Formula, Space group, Case, Theory, Remark, Result
B1 magnesium oxide, -, "substitutional scandium on the magnesium site, in its lowest form at each charge", DD-r2SCAN, not checked against measurements, transition level above valence band (+1/0) 7.39 eV; pressure coefficient of the transition level's height above the valence band (+1/0) 12 meV/GPa; pressure coefficient of the transition level's depth below the conduction band (+1/0) 53 meV/GPa
2H-molybdenum diselenide, P6₃/mmc, substitutional fluorine on the selenium site, G₀W₀@r2SCAN + r2SCAN+rVV10 relaxation energies, a charge may not be stable; a doubtful quasiparticle; not converged with the cell's size; not checked against measurements, transition level above valence band (0/-1) 1.28 eV
β-silicon nitride, -, "gold at an interstitial site, net spin 1 μB at charge 0 and 0 μB at charge -1", HISS, this method missed its lab check, transition level above valence band (0/-1) 4.17 eV; transition level below conduction band (0/-1) 2.46 eV
zinc-blende Si₀.₅Ge₀.₅, F-43m, "tungsten at an interstitial site, an ordered alloy, net spin 1 μB at charge +1 and 0 μB at charge 0", r2SCAN, this method missed its lab check, transition level above valence band (+1/0) 0.10 eV; transition level below conduction band (+1/0) 0.67 eV
monoclinic HfO2, P21/c, "N on O's site next to interstitial H, on the O site with 3 Hf neighbours at a mean 2.08 Å, net spin 1 μB at charge +3 and 0 μB at charge +2, in a metastable form at charge +2", HISS, one charge is never the lowest (negative U); it has rearranged away from the named sites; the pair isn't bound at some charges; this method missed its lab check, transition level above valence band (+3/+2) 2.59 eV; transition level below conduction band (+3/+2) 3.98 eV
Cr on W's site beside O on Se's site in free-standing monolayer 2H-WSe2, -, -, dielectric-dependent range-separated hybrid r2SCAN, such values missed their lab check, transition level above valence band (0/-1) 1.61 eV; transition level below conduction band (0/-1) 0.96 eV; transition level relative to the vacuum level (0/-1) -4.15 eV; transition level above valence band (-1/-2) 2.77 eV; transition level below conduction band (-1/-2) -0.20 eV; transition level relative to the vacuum level (-1/-2) -2.99 eV
4H-silicon carbide, -, "carbon interstitial adjacent to hydrogen at an interstitial site, in its lowest form at each charge", DD-r2SCAN, not checked against measurements, transition level above valence band (+1/0) 1.36 eV; pressure coefficient of the transition level's height above the valence band (+1/0) 7 meV/GPa; pressure coefficient of the transition level's depth below the conduction band (+1/0) -4 meV/GPa
vanadium on W's site in free-standing monolayer WS2 (2H) under 4% biaxial tension, -, -, dielectric-dependent range-separated hybrid r2SCAN, such values missed their lab check, transition level above valence band (0/-1) 0.94 eV; transition level below conduction band (0/-1) 0.96 eV; transition level relative to the vacuum level (0/-1) -5.22 eV
Se_Sn in a puckered SnSe single layer without substrate, -, -, r2SCAN+rVV10, the same atoms are lower as another defect; such values missed their lab check, transition level above valence band (+2/0) -0.17 eV; transition level below conduction band (+2/0) 1.56 eV; transition level relative to the vacuum level (+2/0) -4.82 eV
substitutional defect Ni_Mo in an unsupported 2H-MoS₂ sheet one monolayer thick, -, -, rev-vdW-DF2, such values missed their lab check, transition level above valence band (+1/0) 0.18 eV; transition level below conduction band (+1/0) 1.55 eV; transition level relative to the vacuum level (+1/0) -5.98 eV; transition level above valence band (0/-1) 1.21 eV; transition level below conduction band (0/-1) 0.51 eV; transition level relative to the vacuum level (0/-1) -4.95 eV
monoclinic zirconia, P2₁/c, "substitutional nitrogen on the oxygen site adjacent to a vacant oxygen site, in its lowest form at each charge", HSE06, not checked against measurements, transition level above valence band (+1/0) 4.01 eV; pressure coefficient of the transition level's height above the valence band (+1/0) -4 meV/GPa; pressure coefficient of the transition level's depth below the conduction band (+1/0) 1 meV/GPa
alpha-alumina, R-3c, substitutional copper on the aluminum site, r2SCAN with HSE06 band edges, less sure for a partly filled d or f shell; the carriers may be the host's own; a charge may not be stable; the host's gap may be too narrow; this method missed its lab check, transition level above valence band (+2/+1) 0.58 eV; transition level below conduction band (+2/+1) 7.53 eV
Hf-substitutional S in freestanding ML 1T-HfS₂, -, -, HSE06, one charge is never the lowest in HSE06 (negative U); such values missed their lab check, transition level above valence band (0/-1) 1.95 eV; transition level below conduction band (0/-1) 0.23 eV; transition level relative to the vacuum level (0/-1) -5.10 eV; transition level above valence band (-1/-2) 1.90 eV; transition level below conduction band (-1/-2) 0.28 eV; transition level relative to the vacuum level (-1/-2) -5.16 eV
magnesium aluminate spinel, Fd-3m, substitutional indium on the magnesium site, r2SCAN with HSE06 band edges, the host's gap may be too narrow; this method missed its lab check, transition level above valence band (+1/0) 5.88 eV; transition level below conduction band (+1/0) 1.31 eV; transition level above valence band (0/-1) 6.53 eV; transition level below conduction band (0/-1) 0.65 eV
trigonal lithium niobate, -, tantalum at an interstitial site, HSE06, "a lower state may be missing; spin-orbit coupling matters here, and is left out; less sure for a partly filled d or f shell; a charge may not be stable; the host's gap is unsure; the guest may have taken a host atom's site; this method missed its lab check", transition level above valence band (+4/+3) 4.34 eV; transition level below conduction band (+4/+3) 0.89 eV
zinc-blende ZnS, F-43m, Sb on S's site, r2SCAN with HSE06 band edges, a charge may not be stable; may be too deep; the host's gap may be too narrow; this method missed its lab check, transition level above valence band (+2/+1) 0.27 eV; transition level below conduction band (+2/+1) 3.11 eV
wurtzite cadmium sulfide, P6₃mc, substitutional iron on the cadmium site, DD-RSH-CAM, less sure for a partly filled d or f shell; this method missed its lab check, transition level above valence band (+1/0) 1.15 eV; transition level below conduction band (+1/0) 1.66 eV
Ni adatom on freestanding monolayer 1T-PtSe₂, -, -, rev-vdW-DF2, such values missed their lab check, transition level above valence band (+2/+1) -0.73 eV; transition level below conduction band (+2/+1) 2.03 eV; transition level relative to the vacuum level (+2/+1) -6.59 eV; transition level above valence band (+1/0) 0.15 eV; transition level below conduction band (+1/0) 1.15 eV; transition level relative to the vacuum level (+1/0) -5.71 eV
α-aluminum fluoride, R-3c, hydrogen at an interstitial site, G₀W₀@r2SCAN + r2SCAN relaxation energies, the host's gap may be too narrow; not converged with the cell's size; not checked against measurements, transition level above valence band (+1/0) 9.18 eV; transition level above valence band (0/-1) 9.79 eV
HfZrO4, P-1, "interstitial Cu, an ordered alloy", DD-RSH-CAM, a lower state may be missing; less sure for a partly filled d or f shell; this method missed its lab check, transition level above valence band (+3/+2) 0.62 eV; transition level below conduction band (+3/+2) 5.90 eV; transition level above valence band (+2/+1) 3.85 eV; transition level below conduction band (+2/+1) 2.67 eV; transition level above valence band (+1/-1) 5.54 eV; transition level below conduction band (+1/-1) 0.98 eV
interstitial O in non-crystalline InGaZnO₄, -, "at a site where it rests at charge 0 as a peroxide ion, with O bonded to In at 2.12 Å, In at 2.16 Å, and O bonded to In at 2.11 Å", r2SCAN, "a learned potential made the glass; not checked against measurements, and a related check on crystals missed; one site in one model", transition level above valence band (0/-2) 0.57 eV
wurtzite indium nitride, -, ruthenium at an interstitial site, r2SCAN with HSE06 band edges + a hydrogenic model with r2SCAN's band mass, an unsure finite-size correction; a lower state may be missing; less sure for a partly filled d or f shell; this method missed its lab check, transition level above valence band (+2/+1) 0.66 eV; transition level below conduction band (+2/+1) 0.02 eV; transition level above valence band (+1/0) 0.67 eV; transition level below conduction band (+1/0) 0.01 eV
cubic boron arsenide, -, "vacant boron site, net spin 1 μB at charge -2 and 0 μB at charge -3", HSE06, -, transition level above valence band (-2/-3) 1.54 eV; transition level below conduction band (-2/-3) 0.28 eV
wurtzite gallium nitride, -, "substitutional platinum on the gallium site, in its lowest form at each charge", DD-r2SCAN, not checked against measurements, transition level above valence band (0/-1) 2.65 eV; pressure coefficient of the transition level's height above the valence band (0/-1) 3 meV/GPa; pressure coefficient of the transition level's depth below the conduction band (0/-1) 34 meV/GPa